DFT results

Within PET-MAD-S 1.6 (machine-learned potential), the (11-20) face of AlHfN2F (P-6m2, #187) (6.6 Å thin film) is found to have a surface energy of 1.3 J/m².
The (0001) surface of β-Ge3N4 (P63/m) (7.8 Å film) was studied in DFT-r2SCAN (remark: doubtful: it includes the strain energy of another functional's geometry), where its surface energy equals 2.3 J/m².
Within DFT-PBE, the (010) face of Ga3AlN4 (Cm, #8) (4.7 Å thin film) (remark: doubtful: it includes the strain energy of another functional's geometry) is found to have a surface energy of 1.9 J/m².
The (0001) face of rhombohedral bismuth (R-3m, #166) (11.6 Å thin film) was studied in WC (remark: doubtful: it includes the strain energy of another functional's geometry), where its surface energy equals 0.3 J/m². When Bi (phase not stated) is measured, the mean surface energy is 0.5 J/m² (513 K).
Within DFT-PBE, the (100) face of HfNi2GaAs (I4mm, #107) (7.6 Å thin film) is found to have a surface energy of 1.2 J/m².
Within DFT-PBE, the (100) face of Al3P2As (Pmn21, #31) (9.9 Å thin film) is found to have a surface energy of 0.8 J/m².
Within DFT-PBEsol, the (010) surface of TaNbO5 (Cm) (7.7 Å film) is found to have a surface energy of 0.7 J/m².
The (100) surface of HfO2 (P42/nmc) (5.4 Å film) was studied in SevenNet-0 (machine-learned potential), where its surface energy equals 1.6 J/m².
The (001) face of sodium lanthanum oxide (NaLaO2) (I41/amd, #141) (5.7 Å thin film) was studied in DFT-PBEsol, where its surface energy equals 0.5 J/m².
The (101) face of Cu2Al3 (I4/mmm, #139) (8.2 Å thin film) was studied in DFT (LDA) (remark: doubtful: it includes the strain energy of another functional's geometry), where its surface energy equals 1.4 J/m².
Within PET-OMat-S (machine-learned potential), the (010) face of NiCuAl2 (Cm, #8) (5.8 Å thin film) is found to have a surface energy of 1.7 J/m².
Within PET-OMat-S (machine-learned potential), the (001) surface of MnGe (P213) (9.4 Å film) is found to have a surface energy of 1.3 J/m².
Within DFT-PBEsol, the (11-20) surface of ferroelectric LiTaO3 (R3c) (10.3 Å film) is found to have a surface energy of 1.3 J/m².
Within DFT (LDA), the (110) face of sodium hydride (NaH) (Fm-3m, #225) (10.2 Å thin film) is found to have a surface energy of 0.6 J/m².
The (11-20) face of MnFeNi (P3m1, #156) (3.6 Å thin film) was studied in DFT-PBEsol (remark: doubtful), where its surface energy equals 2.8 J/m².
The (010) surface of Ge2Sb2Te5 (Cm) (12.2 Å film) was studied in MACE-MPA-0 (machine-learned potential), where its surface energy equals 0.1 J/m².
The (100) face of tetragonal diplatinum silicide (9.8 Å thin film) was studied in DFT-PBE (remark: doubtful: it includes the strain energy of another functional's geometry), where its surface energy equals 1.4 J/m².
The (001) surface of orthorhombic ZnSb (Pbca) (8.1 Å film) was studied in PET-OMat-S (machine-learned potential), where its surface energy equals 0.2 J/m².
The (100) face of zirconium silicon sulfide (ZrSiS) (P4/nmm, #129) (5.3 Å thin film) was studied in PET-MAD-S 1.6 (machine-learned potential), where its surface energy equals 1.9 J/m².
Within DFT (LDA), the (10-10) face of Mg2CdZn3O6 (P31m, #157) (5.0 Å thin film) (remark: doubtful: it includes the strain energy of another functional's geometry) is found to have a surface energy of 1.5 J/m².
The (010) face of Cu3Al (P21/m, #11) (8.1 Å thin film) was studied in DFT-r2SCAN (remark: doubtful: it includes the strain energy of another functional's geometry), where its surface energy equals 1.7 J/m².
Within DFT-PBE, the (101) face of titanium diantimonide (TiSb2) (I4/mcm, #140) (6.6 Å thin film) is found to have a surface energy of 0.9 J/m².
Within DFT-PBEsol, the (001) face of arsenopyrite iron sulfarsenide (5.3 Å thin film) (remark: doubtful: it includes the strain energy of another functional's geometry) is found to have a surface energy of 1.1 J/m².
Within DFT (LDA), the (101) face of RuNiSi4 (P4/mmm, #123) (15.9 Å thin film) (remark: doubtful: it includes the strain energy of another functional's geometry) is found to have a surface energy of 1.3 J/m².
The (10-10) face of Ti2NbN3 (P-3m1, #164) (7.8 Å thin film) was studied in MACE-MPA-0 (machine-learned potential), where its surface energy equals 2.4 J/m².
The (100) face of ZnAuGe2 (Pmn21, #31) (8.0 Å thin film) was studied in revPBE (remark: doubtful: it includes the strain energy of another functional's geometry), where its surface energy equals 0.2 J/m².
Within r²SCAN+D3(BJ), the (100) face of Cd2ZnTe3 (Imm2, #44) (6.7 Å thin film) (remark: doubtful: it includes the strain energy of another functional's geometry) is found to have a surface energy of 0.4 J/m².
The (100) face of ZrTiPt2Si2 (Pmn21, #31) (3.8 Å thin film) was studied in PET-MAD-S 1.6+D3(BJ) (machine-learned potential), where its surface energy equals 2.6 J/m².
Within DFT-PBE, the (001) surface of HfTa2C3 (I4/mmm) (6.7 Å film) (remark: doubtful: it includes the strain energy of another functional's geometry) is found to have a surface energy of 1.7 J/m².
Within PET-OMat-S (machine-learned potential), the (100) face of In2AlN3 (Cmc21, #36) (15.3 Å thin film) is found to have a surface energy of 1.4 J/m².
Within DFT-r2SCAN, the (100) face of matlockite-type SrFBr (4.2 Å thin film) is found to have a surface energy of 0.3 J/m².
The (100) face of InGa2Al2P5 (Imm2, #44) (5.9 Å thin film) was studied in SCAN (remark: doubtful: it includes the strain energy of another functional's geometry), where its surface energy equals 1.0 J/m².